First-principles data

| formula | space group | system | functional | remark | result | observed |
|---|---|---|---|---|---|---|
| Rb2SrCdSb2 | P-4m2 | - | r²SCAN | doubtful | harmonic mean of the directional hole effective masses 0.785 m_e | - |
| C6H4BrNO | P21, monoclinic | under 3 GPa | LDA | - | calculated direct gap Eg,dir 0.706 eV | - |
| RbTlCu2H4 | F-43m, cubic | - | r2SCAN0 | - | calculated direct gap Eg,dir 3.197 eV | - |
| Ag4Cu3 | I4/mmm, tetragonal | - | r²SCAN | - | enthalpy of formation 0.1 eV atom⁻¹ | - |
| Fe | Fm-3m, cubic | - | PBEsol | - | calculated electronic band gap 0.0 eV | Fe (Im-3m): band gap = 0 eV (a metal, no gap) |
| Ga2Sb4N3P3 | P3m1, trigonal | - | rVV10 | - | lattice constant a 3.721 angstrom; length of lattice vector c 21.27 angstrom; mass per unit volume 4.959 g/cm3; average nearest-neighbor distance ⟨dNN⟩ 2.348 angstrom | - |
| La2PdNiSn2 | P-6m2, hexagonal | - | PET-OMat-S (machine-learned potential) | doubtful: it relaxed to a cell whose proportions differ from the given one's by over 8%; without LO-TO splitting | ω_max(Γ) 188 1/cm | - |
| ordered PbSe0.5Te0.5 | Fd-3m, cubic | - | AM05 | doubtful: it includes the strain energy of another functional's geometry | ΔE relative to the Imma configuration -13.36 meV atom⁻¹ | - |
| MnZn3Te2Se2 | Cmm2, orthorhombic | - | r²SCAN | not the ground state | average volume per atom 26 A^3/atom | - |
| TiSnTeS3 | - | sheet, on the lattice of ZrSnTeS3 | HSE06 | - | density of electronic states g(E) within roughly 0.2 eV on either side of the Fermi level 0.156 states/eV per atom | - |
| Ag7Sn2 | P-3m1, trigonal | - | r²SCAN | - | mass per unit volume 9.747 g/cm3; average nearest-neighbor distance ⟨dNN⟩ 2.866 angstrom; lattice constant a 4.747 angstrom; length of lattice vector c 8.666 angstrom; average distance from the Sn site to its 8 nearest neighbors 2.907 angstrom | - |
| LuInOSe2 | P4/nmm | - | DSH | - | calculated direct gap Eg,dir 1.542 eV | - |
| Sn2CuO3 | P21/m, monoclinic | - | r2SCAN+rVV10 | - | average volume per atom 17 A^3/atom | - |
| W3ReO12 | I4mm | - | r²SCAN | - | mass per unit volume 6.995 g/cm3; lattice constant a 7.545 angstrom; length of lattice vector c 7.755 angstrom | - |
| HfCr3Al2C2 | P3m1, trigonal | - | SevenNet-l3i5 (machine-learned potential) | - | lowest zone-centre optic mode frequency (negative when imaginary) 59.70 1/cm | - |
| LiYI4 | P-1 | - | TM | doubtful: it includes the strain energy of another functional's geometry | enthalpy of formation -1.6 eV atom⁻¹ | - |
| SiO2 | P21, monoclinic | +3% [100]/[010] shear strain | r2SCAN+D3(BJ) | - | electron effective mass m* 0.54 m_e | SiO2 (amorphous): electron mass = 0.5 m_e (film, tunnelling effective mass, thermally grown thin oxide, Fowler-Nordheim tunnelling) |
| FeNi7B4 | Cmm2 | +4.5% shear strain between [001] and [010] | HSE12 | doubtful | E(ε) − E(0) 5.992 meV atom⁻¹; shear component of the stress tensor 4.805 GPa | - |
| SrCaF4 | Cmcm | - | r²SCAN | - | average volume per atom 18 A^3/atom | - |
| IrGe | Pnma, orthorhombic | - | PBEsol | - | density of electronic states g(E) within roughly 0.2 eV on either side of the Fermi level 0.565 states/eV per atom | - |
| Ni3Si | Fm-3m | - | HSE06 | - | density of electronic states g(E) within roughly 0.2 eV on either side of the Fermi level 0.438 states/eV per atom; Fermi velocity averaged over the Fermi surface 7.061 10⁵ m/s | - |
| CrBi4Te7 | C2/m, monoclinic | biaxially strained by +1.6% in the (010) plane | r²SCAN | - | net magnetization 0.3 μB per atom | - |
| TiVB2 | Pmc21, orthorhombic | - | BEEF-vdW | - | density of electronic states g(E) within roughly 0.2 eV on either side of the Fermi level 0.447 states/eV per atom | - |
| In4NP2As | P3m1, trigonal | - | mBEEF | - | calculated electronic band gap 0.0 eV | - |
| Mg4Zn3CdS8 | C2, monoclinic | - | PET-MAD-S 1.6 (machine-learned potential) | - | compression modulus 65 GPa | - |
| Ca2Nb2SnGe | Cmcm, orthorhombic | -0.5% uniaxial strain parallel to [010] | HSE06 | - | average volume per atom 23 A^3/atom | - |
| CrCu2 | I4/mmm, tetragonal | - | r²SCAN | not the ground state; doubtful | Debye temperature from elastic constants 369.4 K | - |
| Cd2HgS2Te | I-4m2, tetragonal | - | PBEsol | doubtful: the gap is so narrow that the bands may be crossed or inverted | calculated electronic band gap 0.1 eV | - |
| Co3IrNi2 | P2/m, monoclinic | - | PBEsol | - | average volume per atom 11 A^3/atom | - |
| AlWTiHf2N5 | Imm2 | -2% uniaxial strain along [010] | PBEsol | - | average volume per atom 10 A^3/atom | - |
| MnCN2 | P63/mmc, hexagonal | - | r²SCAN | not the ground state | average volume per atom 12 A^3/atom | - |
| ordered Hf0.8Zr0.2Se2 | - | atomically thin sheet, under an in-plane biaxial strain of +0.75% | r²SCAN | - | electron affinity χ 4.9 eV | - |